| Crystal | Symmetry | Case | Theory | Remark | Result |
|---|---|---|---|---|---|
| PtPdSi$_{2}$(010) surface | Pmc2$_{1}$ | 12.2 Å film | DFT (PBE) | - | DOS within ~0.2 eV of E$_{F}$ 0.447 states/eV per atom |
| CoTi | - | (110) film, about 8 Å thick, with Ga for the outermost Ti | DFT-LDA | - | DOS within ~0.2 eV of E$_{F}$ 0.989 states/eV per atom; maximum local spin moment 0.001 μB |
| MnFeNi(110) surface | I4mm | 8.6 Å film | r²SCAN+rVV10 | - | DOS within ~0.2 eV of E$_{F}$ 0.676 states/eV per atom; spin polarization near the Fermi level -44.94 %; maximum local spin moment 4.003 μB |
| HfWNi$_{4}$(100) surface | C2/m | 3.9 Å film | DFT (PBE) | - | DOS within ~0.2 eV of E$_{F}$ 1.216 states/eV per atom |
| PtGe$_{2}$(001) surface | Pnnm | 7.3 Å film | DFT (PBE) | - | DOS within ~0.2 eV of E$_{F}$ 0.517 states/eV per atom |
| CaPd$_{2}$As$_{2}$ | - | slab cut parallel to the (100) plane, about 9 Å thick (on the ordered crystal's own axes), with Si for the outermost As | r2SCAN meta-GGA | doubtful | DOS within ~0.2 eV of E$_{F}$ 0.569 states/eV per atom |
| TiAuAg$_{2}$(110) surface | P4/mmm | 7.1 Å film | DFT (PBEsol) | - | DOS within ~0.2 eV of E$_{F}$ 0.852 states/eV per atom; spin polarization near the Fermi level 43.87 %; maximum local spin moment 0.954 μB |
| B2 CoFe(110) surface | - | 10.0 Å film | DFT (PBEsol) | - | DOS within ~0.2 eV of E$_{F}$ 0.759 states/eV per atom; spin polarization near the Fermi level -55.23 %; maximum local spin moment 2.797 μB |